compound; symmetry; system; functional; remark; result
cubic scandium oxide; -; pair made of nitrogen replacing oxygen and a vacant scandium site (NO–VSc), charge +1, C1 symmetry, local vibrational mode: the 2nd highest of 2, an asymmetric O-N-O stretch; PBEsol at r²SCAN's lattice; its lab check passed, but had no case like this; harmonic vibrational wavenumber 881 cm^-1
α-cristobalite SiO2(101) with 4.9 single silanols per nm²; -; "surface O atom (bonded to H and Si, and to Mg of the adsorbate; 0.5 Å below the adsorbate-free surface's top heavy atom) beside the adsorbed product of the step O-Mg(EtCp)* + O3 → O-Mg(EtCpO3)* (earlier: Mg(EtCp)2 binds at O-H and loses EtCp as EtCpH), coverage 0.61 per nm²"; HSE06 ΔSCF on r²SCAN+rVV10 geometries; "its lab check passed, but had no case like this; the product may have lower forms"; "O 1s binding energy (referenced to the vacuum level of the adsorbate-free surface, calibrated to one measured line) 538.20 eV; ΔBE(O 1s) vs. the substrate peak 0.25 eV"
amorphous oxide with a metal composition of In:Ga:Zn = 2:3:1; -; "Ga atom (bonded to 4 O; 3.70 Å from the defect) at interstitial H (charge +1; as a hydroxyl; nearest metals Ga at 2.5 Å, In at 2.7 Å, In at 2.9 Å, Zn at 3.1 Å and Ga at 3.1 Å)"; LAK on r²SCAN geometries; "such values missed their lab check; a learned potential made the glass"; NQCC C_Q for Ga-71 -13.5 MHz
bare Al(111); -; ordered monolayer of the phosphonic acid C10H6F17O3P (R-PO(OH)2 → RPO3H* + ½ H2, R = 1H,1H,2H,2H-perfluorodecyl), 2.42 molecules per nm², 1 per cell; optB88-vdW on rev-vdW-DF2 geometries; "this kind of calculation missed its lab check; such changes were mostly too negative; noisy by about 0.05 eV; a thicker slab binds a little more weakly"; ΔΦ -0.04 eV
amorphous oxide with a metal composition of In:Ga:Zn = 2:1:3; -; "In atom (bonded to 4 O and 1 H; to 5 O without the defect; 2.08 Å from the defect) at an O vacancy holding one H (charge +1; as H on metal; the missing O was bonded to 3 In; nearest metals In at 2.1 Å, In at 2.2 Å, In at 2.6 Å, Ga at 2.7 Å and Ga at 3.2 Å)"; r2SCAN; "not checked against measurements; a learned potential made the glass; without the cell's charged background, about 0.2 eV higher per unit of positive charge; with the core hole its sign may differ"; "initial-state In 1s core-level binding energy shift relative to the In average in the defect-free film 0.31 eV; In 1s binding energy shift in the initial-state approximation, relative to the same atom without the defect 0.49 eV"
ordered Hf0.5Zr0.5O2; Pc, no. 7; pair made of aluminum replacing zirconium and tungsten replacing hafnium (AlZr–WHf), polar orthorhombic phase, Hf and Zr in alternate (001) planes, charge -1, spin 1, about C1 symmetry, nucleus: O with 1 W at 2.05 Å, 1 Al at 2.08 Å, 1 Zr at 2.11 Å and 1 Hf at 2.24 Å, 2.05 Å from the atom with the most spin; PBEsol on HSE06 geometries; -; "isotropic ¹⁷O hyperfine constant A_iso 1.32 MHz; ¹⁷O dipolar hyperfine coupling T (A∥ = a_iso + 2T) 2.38 MHz; ¹⁷O nuclear quadrupole coupling e²Qq/h -2.41 MHz; net spin within the atom's Voronoi cell 0.064 electrons"
PtF6 adsorbed on Si-terminated PtSi(011) (axes b < a < c) precovered with 17.7 Pt per nm²; -; surface cell area 1.58 nm²; r²SCAN+rVV10//rev-vdW-DF2; the same calculation in rev-vdW-DF2 missed its lab check on clean surfaces; chemisorption or physisorption energy (negative if bound) -4.44 eV
a single Pt adatom at a B step (with a triangular microfacet) of Au(111); -; -; transition-state theory on RPBE with r²SCAN+rVV10's prefactor; "the same calculation in r2SCAN+rVV10 missed its lab check on barriers; the adatom is metastable, as it's lower once it enters or rearranges the surface"; "single-path rate of terrace migration by hopping at 25 °C 9.3e+09 s⁻¹; single-path rate of terrace migration by hopping at 100 °C 2.6e+10 s⁻¹"
adsorbate-free GaAs(110); -; "etch step *AsH + HF(g) → F (on 1 Ga) + *AsH-H (HF splitting its H-F bond; once the site has reacted with 1 HF), 1.35 nm² surface cell"; r²SCAN+rVV10; charges from the smooth valence density; "net atomic charge of the reacting Ga in the TS from Bader analysis 0.95 e; net atomic charge of the reacting As in the TS from Bader analysis -0.23 e; net atomic charge of the reacting F in the TS from Bader analysis -0.70 e; net atomic charge of the reacting H in the TS from Bader analysis 0.27 e"
silicon; -; pair made of a gold substitutional and interstitial silicon (Au_Si–Si_i), total magnetization (μB): 0 for q = +1, 1 for q = 0; HISS; "it has rearranged away from the named sites; one charge is never the lowest (negative U); one vibration describes it poorly; from an extrapolated curve; such barriers missed their lab check, and real ones can be far lower"; "classical activation energy for electron capture at charge +1, from the CC diagram 0.00 eV; Marcus barrier for conduction-band electron capture by the +1 charge state 0.00 eV"
O migration toward the Sc-terminated (010) face of ScSi from below; -; axes c < a < b, the most weakly bound atom of an adsorbed layer of 10.3 O atoms/nm² (6 per cell), with the others left on the surface, from its most stable site up to 2.15 Å deep to that on the surface; BEEF-vdW on rescaled rev-vdW-DF2 geometries; "not checked against measurements; a whole plane shifted sideways, so it may depend on the slab's size; metastable, as a structure with another adatom moved lies lower; the saddle leads to a state with another adatom moved; not the effective barrier, as the route passes a lower minimum that would trap the atom"; energy of the saddle point relative to the starting site, without zero-point energy 0.12 eV
N on O's site with added H near the interface of amorphous Al2O3 on amorphous InGaZnO4; -; 2.7 Å into the amorphous Al2O3 from interface 1; r2SCAN; "one site in one model; includes a wider rearrangement of the stack; an unsure charge correction; its depth differs with its charge; the passivant doesn't stay bonded at the defect; not checked against measurements"; passivation energy with respect to molecular H2 for E_F at midgap of amorphous InGaZnO4 (exothermic < 0) -1.59 eV